## zinc-blende indium arsenide, +2.4% (111) biaxial strain, out-of-plane dimension fixed
GGA-PBEsol results
average nearest-neighbor distance: 2.664 Å
minimum first-shell distance around In: 2.664 Å
maximum first-shell In–neighbour separation r_max: 2.685 Å

## TaS2 (tantalum disulfide), free-standing 2D crystal, under an in-plane biaxial strain of +1.2%
GGA-PBEsol results
average nearest-neighbor distance: 2.470 Å
separation of the outermost nuclei along the surface normal: 3.092 Å
minimum first-shell distance around S: 2.470 Å
maximum first-shell S–neighbour separation r_max: 2.470 Å

## SrCaAsI in Pmm2, on the lattice of SrCaPI
GGA-PBEsol results
average nearest-neighbor distance: 2.873 Å
As-site bond length averaged over the 4 nearest neighbours: 2.802 Å

## SrTiO3 (STO) in P6_3/mmc, +3.6% (0001) biaxial strain, out-of-plane dimension fixed
GGA-PBEsol results
average nearest-neighbor distance: 2.111 Å
minimum first-shell distance around Ti: 1.934 Å
maximum first-shell Ti–neighbour separation r_max: 2.027 Å